First-principles data

## exit-channel complex of the gas-phase MoH3Cl2 + SiH4 → MoH4Cl + SiH3Cl ligand exchange, doublet
ωB97X-D3(BJ) results
r(Si–Cl) for the bond made in the reaction: 2.05 Å
Si-Cl MBO (bond formed on reaction): 1.18

## the reactant complex of the gas-phase addition MoO2(acac)2 + SiH2Cl2 → MoO(SiH2ClO)(acac)2Cl, singlet; acac: acetylacetonate
ωB97X-D3(BJ) results
Si–Cl distance (bond broken in the reaction): 2.05 Å
Mayer bond order (MBO) of the Si–Cl bond cleaved during the reaction: 1.11
r(Mo–Cl) for the bond made in the reaction: 4.15 Å
Mo-Cl MBO (bond formed on reaction): 0.00
r(Si–O) for the bond made in the reaction: 2.79 Å
Si-O MBO (bond formed on reaction): 0.06

## gas-phase ligand exchange MoCp2Cl2 + Si2H6 → MoHCp2Cl + SiH3SiH2Cl
ωB97X-D3(BJ) results
new Si–Cl bond length in the second product: 2.06 Å
Si–Cl Mayer bond order in the second product (new bond): 1.11
reaction-site Si charge in product 2 (Hirshfeld partitioning): 0.25 e

## reactant adduct in the vapor-phase ligand-exchange step RhH2Cl + SiH4 → RhH3 + SiH3Cl, singlet
ωB97X-D3(BJ) results
r(Si–Cl) for the bond made in the reaction: 4.43 Å
Si-Cl MBO (bond formed on reaction): 0.06

## transition state of the gas-phase oxidative addition Rh(acac)(cod) + SiH2Cl2 → Rh(SiH2Cl)(acac)(cod)Cl, singlet path; acac: acetylacetonate, cod: 1,5-cyclooctadiene
ωB97X-D3(BJ) results
bond-breaking Si···Cl distance: 2.18 Å
Mayer bond index of the breaking Si···Cl bond: 0.85
forming Rh–Si bond length: 2.78 Å
Mayer bond index for the forming Rh-Si bond: 0.20
forming Rh–Cl bond length: 2.51 Å
Mayer bond index for the forming Rh-Cl bond: 0.44